Computed values

zinc-blende GeSi (F-43m), Se on Ge's site, ordered model, charge +2, no free-carrier scattering, 1e20 defects/cm³, 300 K, relaxation-time approximation | HSE06 (partly with r2SCAN force constants) + T-matrix and Boltzmann transport (remark: the same calculation in r2SCAN missed its lab check on dopants that give free carriers; from a small supercell, whose images affect the defect strongly; the real, disordered material conducts heat much less well) | phonon frequency (below which 50% of the heat is carried) 1.9 THz | phonon mean free path (below which 50% of the heat is carried) 870 nm
4H-silicon carbide (P63mc, hexagonal), Pt(C), 4H polytype, quasi-cubic C site, charge q = 0, defect density 1 × 10²⁰ cm⁻³, T = 300 K, within the RTA | PBEsol (partly with r2SCAN force constants) + T-matrix and Boltzmann transport (remark: the same calculation in r2SCAN missed its lab check; from a small supercell, whose images affect the defect strongly) | phonon frequency (below which 50% of the heat is carried) 5.2 THz | phonon mean free path (below which 50% of the heat is carried) 80 nm
α-Al2O3 (R-3c), interstitial Na, charge +1, no free-carrier scattering, 1e20 defects/cm³, 300 K, relaxation-time approximation | r2SCAN + T-matrix and Boltzmann transport (remark: this method missed its lab check on dopants that give free carriers; the defect's scattering is probably a little low) | phonon frequency (below which 50% of the heat is carried) 4.4 THz | phonon mean free path (below which 50% of the heat is carried) 67 nm
cubic boron phosphide, Si(B), q = +1, defect density 1×10²⁰ cm⁻³, RTA at 300 K, without phonon-carrier scattering | HSE06 (partly with r2SCAN force constants) + T-matrix and Boltzmann transport (remark: the same calculation in r2SCAN missed its lab check on dopants that give free carriers) | phonon frequency (below which 50% of the heat is carried) 4.1 THz | phonon mean free path (below which 50% of the heat is carried) 890 nm
rock-salt magnesium oxide, Ge(Mg), q = +2, defect density 1×10²⁰ cm⁻³, RTA at 300 K, without phonon-carrier scattering | r2SCAN + T-matrix and Boltzmann transport (remark: this method missed its lab check on dopants that give free carriers; the defect's scattering is probably a little low) | phonon frequency (below which 50% of the heat is carried) 5.9 THz | phonon mean free path (below which 50% of the heat is carried) 30 nm
zinc-blende gallium arsenide (F-43m, cubic), Cu(Ga), q = -2, defect density 1×10²⁰ cm⁻³, RTA at 300 K, without phonon-carrier scattering | r2SCAN + T-matrix and Boltzmann transport (remark: this method missed its lab check on dopants that give free carriers; the defect's scattering is probably a little low; the change in the bonds probably reaches beyond the atoms calculated) | phonon frequency (below which 50% of the heat is carried) 1.7 THz | phonon mean free path (below which 50% of the heat is carried) 200 nm
c-boron nitride, F(i), q = -1, defect density 1×10²⁰ cm⁻³, RTA at 300 K, without phonon-carrier scattering | PBEsol (partly with r2SCAN force constants) + T-matrix and Boltzmann transport (remark: the same calculation in r2SCAN missed its lab check on dopants that give free carriers; the defect's scattering is probably a little low) | phonon frequency (below which 50% of the heat is carried) 5.9 THz | phonon mean free path (below which 50% of the heat is carried) 510 nm
germanium-I, Ti(Ge), uncharged defects at 1E20/cm3, 300 K, relaxation-time approx. | HSE06 (partly with r2SCAN force constants) + T-matrix and Boltzmann transport (remark: the same calculation in r2SCAN missed its lab check; from a small supercell, whose images affect the defect strongly) | phonon frequency (below which 50% of the heat is carried) 1.0 THz | phonon mean free path (below which 50% of the heat is carried) 600 nm
wurtzite gallium nitride, O(i), 1 × 10²⁰ cm⁻³ defects in the +1 charge state, 1 unpaired electron each, at 300 K in the relaxation time approximation, excluding scattering by free carriers | r2SCAN + T-matrix and Boltzmann transport (remark: this method missed its lab check on dopants that give free carriers; the defect's scattering is probably a little low; leaves out scattering by the defect's spin or reorientation) | phonon frequency (below which 50% of the heat is carried) 2.2 THz | phonon mean free path (below which 50% of the heat is carried) 800 nm
bixbyite indium oxide, Ga(In), In position of site symmetry S6, defect charge +2, defect density 1E20/cm³, 300 K, BTE-RTA, electron-phonon scattering not included | PBEsol (partly with r2SCAN force constants) + T-matrix and Boltzmann transport (remark: the same calculation in r2SCAN missed its lab check on dopants that give free carriers; the defect's scattering is probably a little low; rough, as an atom is too loosely held to be harmonic) | phonon frequency (below which 50% of the heat is carried) 1.1 THz | phonon mean free path (below which 50% of the heat is carried) 170 nm
zinc-blende indium arsenide, F(As), charge state 0, off-center F resembling a vacancy-interstitial pair, defect density 1e20 cm⁻³, RTA at 300 K | r2SCAN + T-matrix and Boltzmann transport (remark: this method missed its lab check; the host's gap nearly or wholly closes in this functional; rough, as a distortion around the defect is nearly unstable) | phonon frequency (below which 50% of the heat is carried) 0.73 THz | phonon mean free path (below which 50% of the heat is carried) 300 nm
β-silicon nitride, Al(Si), q = -1, defect density 1×10²⁰ cm⁻³, RTA at 300 K, without phonon-carrier scattering | r2SCAN + T-matrix and Boltzmann transport (remark: this method missed its lab check on dopants that give free carriers; the defect's scattering is probably a little low; this method makes the pure crystal's conductivity far too high) | phonon frequency (below which 50% of the heat is carried) 4.3 THz | phonon mean free path (below which 50% of the heat is carried) 320 nm